First-principles data

We ran r2SCAN on Mg2PdZn3 [R-3m] and found that its bare Drude plasma energy is 6.44 eV, its smallest eigenvalue of the unscreened plasma frequency tensor is 5.85 eV, its ħω of the lowest plasmon is 11.70 eV, its −ε1/ε2 at 633 nm is 0.64, its solar energy absorption of an opaque layer is 29 % and its visible light transmission (VLT) through a 10 nm film is 23 %. When Ca6Zn5In [Cmmm] is calculated with r2SCAN, the bare Drude plasma energy is 4.80 eV, the smallest eigenvalue of the unscreened plasma frequency tensor is 4.49 eV, the ħω of the lowest plasmon is 11.47 eV, the −ε1/ε2 at 633 nm is 0.24, the solar energy absorption of an opaque layer is 31 % and the visible light transmission (VLT) through a 10 nm film is 35 %. When orthorhombic HoAu₃ [Pmmn] is calculated with r2SCAN, the bare Drude plasma energy is 4.92 eV, the smallest eigenvalue of the unscreened plasma frequency tensor is 4.46 eV, the ħω of the lowest plasmon is 12.41 eV, the −ε1/ε2 at 633 nm is 0.57, the solar energy absorption of an opaque layer is 35 % and the visible light transmission (VLT) through a 10 nm film is 33 %. When cubic Cu₃MgCo₄O₁₂ [Im3̄] is calculated with r2SCAN+U, the bare Drude plasma energy is 1.49 eV, the smallest eigenvalue of the unscreened plasma frequency tensor is 1.43 eV, the solar energy absorption of an opaque layer is 69 %, the visible light transmission (VLT) through a 10 nm film is 42 % and the mean imaginary part of the interband dielectric function from 800 to 2500 nm is 2.0. When tetragonal ScHfZn [I4mm] is calculated with r2SCAN, the bare Drude plasma energy is 3.20 eV, the smallest eigenvalue of the unscreened plasma frequency tensor is 2.01 eV, the ħω of the lowest plasmon is 14.82 eV, the −ε1/ε2 at 633 nm is 0.03, the solar energy absorption of an opaque layer is 44 % and the visible light transmission (VLT) through a 10 nm film is 27 %. We ran r2SCAN on tetragonal Ti₂Pt₂Cu₂ZnAl [P4̄m2] and found that its bare Drude plasma energy is 3.16 eV, its ħω of the lowest plasmon is 15.01 eV, its −ε1/ε2 at 633 nm is 0.01, its solar energy absorption of an opaque layer is 48 %, its visible light transmission (VLT) through a 10 nm film is 26 % and its width of the photon-energy range with hyperbolic dispersion is 0.00 eV. When VW5Mo4 [P4/mmm] is calculated with r2SCAN, the bare Drude plasma energy is 6.52 eV, the smallest eigenvalue of the unscreened plasma frequency tensor is 6.16 eV, the ħω of the lowest plasmon is 15.66 eV, the solar energy absorption of an opaque layer is 36 %, the visible light transmission (VLT) through a 10 nm film is 18 % and the width of the photon-energy range with hyperbolic dispersion is 0.00 eV. We ran r2SCAN on monoclinic La₃Ni₂In₃ [C2/m] and found that its bare Drude plasma energy is 2.12 eV, its smallest eigenvalue of the unscreened plasma frequency tensor is 1.74 eV, its ħω of the lowest plasmon is 12.01 eV, its −ε1/ε2 at 633 nm is 0.08, its solar energy absorption of an opaque layer is 43 % and its visible light transmission (VLT) through a 10 nm film is 24 %.